First-principles data

With EAM (force field), we obtain for TiCu2 (P63/mmc) a bulk modulus of 125 GPa.
Calculations on monoclinic Mg3Se2S (Pm) with PET-OMAD-S+D3(BJ) (machine-learned potential) yield a bulk modulus of 51 GPa.
Calculations on tetragonal TiPdSi2 (P4/mmm) with PBEsol yield a bulk modulus of 166 GPa.
With r²SCAN, we obtain for trigonal Co7Pd4Ni3 (P3m1) a bulk modulus of 202 GPa.
Calculations on rhombohedral BaMgPdAl (R3m) with MACE-MPA-0 (machine-learned potential) yield a bulk modulus of 31 GPa.
With HSE06, we obtain for CsRu2AsP (Cmcm) a bulk modulus of 49 GPa.
Calculations on orthorhombic MnPdPt3Zn3 (Pmmm) with r²SCAN yield a bulk modulus of 182 GPa.
With PBEsol, we obtain for triclinic Be2SnSiSb2As2 (P1) a bulk modulus of 64 GPa.
With PBEsol, we obtain for CaIr2In7 (I4/mmm) a bulk modulus of 77 GPa.
Calculations on tetragonal Na2Cd2AsP (P-4m2) with PET-MAD-S 1.6 (machine-learned potential) yield a bulk modulus of 46 GPa.
Calculations on monoclinic Hf3Ti5Si8 (Pm) with PET-OMat-S (machine-learned potential) yield a bulk modulus of 147 GPa.
Calculations on orthorhombic LiCd2GaSe2S2 (Fmm2) with r²SCAN yield a bulk modulus of 48 GPa.
Calculations on monoclinic La8As3PSe4 (C2) with PET-OMAD-S (machine-learned potential) yield a bulk modulus of 72 GPa.
With PET-OMat-S (machine-learned potential), we obtain for monoclinic InCu3Au4Sn4 (C2/m) a bulk modulus of 76 GPa.
With HSE06, we obtain for cubic AgAu3Sn4Sb4 (P-43m) a bulk modulus of 67 GPa.
With SevenNet-0 (machine-learned potential), we obtain for Sc3HfTi4N8 (C2/m) a bulk modulus of 247 GPa.